DFT results

We ran rev-vdW-DF2 on the (11-20) surface plane of eta-Hf3N2 in R-3m (slab thickness = 8.0 Å) and found that its DOS within ~0.2 eV of EF is 0.601 states/eV per atom.
When the (110) surface of B2 AuMg in Pm-3m (18.4 Å film) is calculated with PBE+D3, the DOS within ~0.2 eV of EF is 0.310 states/eV per atom.
We ran RPBE on the (010) surface plane of TiTa intermetallic in Cmmm (slab thickness = 11.5 Å) and found that its DOS within ~0.2 eV of EF is 1.792 states/eV per atom.
When TiSb2 (titanium diantimonide) in I4/mcm is calculated with LDA (remark: doubtful), the DOS within ~0.2 eV of EF is 0.272 states/eV per atom.
When the (10-10) surface of VTaC2 in R-3m (4.4 Å film) is calculated with rev-vdW-DF2, the DOS within ~0.2 eV of EF is 0.738 states/eV per atom.
We ran r2SCAN on the (0001) surface plane of hcp germanium in P63/mmc (slab thickness = 7.5 Å) (remark: doubtful) and found that its DOS within ~0.2 eV of EF is 0.614 states/eV per atom.
We ran PBE on the (010) surface plane of hafnium titanium nitride HfTi2N3 in C2/c (slab thickness = 9.2 Å) and found that its DOS within ~0.2 eV of EF is 0.405 states/eV per atom.
When the (001) surface of rutile WO2 in P42/mnm (4.0 Å film) is calculated with PBEsol, the DOS within ~0.2 eV of EF is 0.283 states/eV per atom.
When the (010) surface plane of Sn2GeSi in Cm (slab thickness = 8.2 Å) is calculated with LDA (remark: doubtful), the DOS within ~0.2 eV of EF is 0.519 states/eV per atom.
When the (100) surface plane of Nb2W2Mo intermetallic in C2/m (slab thickness = 12.9 Å) is calculated with LDA, the DOS within ~0.2 eV of EF is 0.626 states/eV per atom.
We ran PBE on the (100) surface of NbW in Cmme (9.7 Å film) and found that its DOS within ~0.2 eV of EF is 1.167 states/eV per atom.
We ran PBEsol on the (11-20) surface plane of WC-type tantalum mononitride (slab thickness = 7.3 Å) and found that its DOS within ~0.2 eV of EF is 0.539 states/eV per atom.
We ran PBE on the (010) surface plane of zirconium titanium silicide ZrTiSi2 in Pmn21 (slab thickness = 13.4 Å) and found that its DOS within ~0.2 eV of EF is 0.529 states/eV per atom.
We ran PBEsol on In3NPAs in P3m1 and found that its DOS within ~0.2 eV of EF is 0.117 states/eV per atom.
When the (001) surface of Nb2WMo2 in C2/m (8.2 Å film) is calculated with revPBE, the DOS within ~0.2 eV of EF is 1.030 states/eV per atom.
When the (001) surface plane of MnP-type zirconium monotelluride (slab thickness = 10.6 Å) is calculated with WC, the DOS within ~0.2 eV of EF is 0.879 states/eV per atom.